Calculated properties

hydroxylated alpha-Al2O3 (0001) surface with 15.3 bridging OH groups per square nanometre, reaction O-H* + O-Zr(NMe2)3* → (O)2Zr(NMe2)2* + HNMe2 (later ligand exchange; following O-H* + Zr(NMe2)4 → O-Zr(NMe2)3* + HNMe2; the grafted Zr is bonded to one O and two OH of the surface), A = 1.37 nm² per surface cell by ωB97M-V//r2SCAN+rVV10 (remark: r2SCAN+rVV10 missed its lab check on barriers) -> forward reaction barrier, Ea,fwd 0.18 eV, reverse activation barrier measured from the adsorbed final state 0.31 eV, overall reaction barrier, maximum energy rise from any state to a subsequent state, including product desorption 0.87 eV
hydroxylated α-cristobalite SiO2(101) with 4.9 single silanols per nm², etch step (*O)2ZrF2 + HF(g) → (*O)ZrF3···*OH (HF adding across the Zr-O back bond; once the site has reacted with 1 HF; Zr in place of the reacting Si atom; the site also has a dative bond to *OH), surface area of 1.63 nm² per cell by r2SCAN+rVV10 -> qTS(Zr) of the reacting atom (Bader) 2.79 e, qTS(O) of the reacting atom (Bader) -1.51 e, qTS(F) of the reacting atom (Bader) -0.74 e, qTS(H) of the reacting atom (Bader) 0.69 e
beta-Si3N4 (space group P63/m), C on Si's site next to O on N's site, charge 0, spin 1/2, on the N site with 3 Si at a mean 1.73 Å, about Cs symmetry, nucleus: N with 1 C at 1.44 Å and 2 Si at 1.77 Å, 1.44 Å from the atom with the most spin by PBEsol on HSE06 geometries (remark: the sign means little, as η is near 1) -> ¹⁴N NQCC -2.67 MHz
Al4Ca (space group I4/mmm), interstitial calcium (Ca_i), (Ca-Ca)_Ca dumbbell interstitial, ~⟨001⟩ orientation by PBEsol + dilute-defect thermodynamics (remark: not checked against measurements) -> E_f^eff (300 °C, stoichiometric) 3.64 eV, apparent activation energy of defect formation at 300 °C for a 0.2 at.% Al excess 4.05 eV, apparent activation energy of defect formation at 300 °C for a 0.2 at.% Ca excess 1.60 eV
glassy InGaZnO4, O atom (bonded to 2 In, 1 Ga and 1 Zn; 2.80 Å from the defect) at interstitial H (charge +1; as a hydroxyl; nearest metals Zn at 2.5 Å, Ga at 2.5 Å, In at 2.6 Å, Zn at 2.6 Å and In at 2.9 Å) by LAK on r2SCAN geometries (remark: such values missed their lab check; a learned potential made the glass; includes a lasting rearrangement of the glass) -> ¹⁷O quadrupolar coupling constant C_Q 1.82 MHz
one substitutional nickel atom on the molybdenum sublattice 0.1 Å beneath the Mo/Si-terminated (110) facet of tetragonal-phase MoSi2 by rev-vdW-DF2 (remark: this method missed its lab check on pure metals) -> substitution energy E_sub (Ni from FM bulk Ni, Mo to bulk Mo) -0.64 eV, solute segregation energy (zero at the corresponding site 4.6 Å deep, negative where this site is more stable) -2.75 eV
initially bare Mo(100), after adsorbing 1.3 Cl per nm², reaction 1/2 Cl2(g) → Cl(surface), 0.79 nm² cell by r2SCAN+rVV10 (remark: this method missed its lab check; a rebuilt layer, which a real surface needn't reach; r2SCAN+rVV10's magnetism here may be an artefact) -> integral reaction energy at this coverage, averaged from zero coverage -3.46 eV
AlN(10-10) fully covered with Al–NH2 and N–H groups (one adsorbate per top-layer Al or N), band of the Al-N stretch of NH2 bonded to Al (mixed with the motion of the slab's own bonds; 2 modes per cell) at the reacting site before the step N-H* + SiMe3(NMe2) → N-SiMe3* + HNMe2, in-plane cell area of 0.9 nm² by rev-vdW-DF2 -> average length of the bonds undergoing the stretching vibration 1.844 Å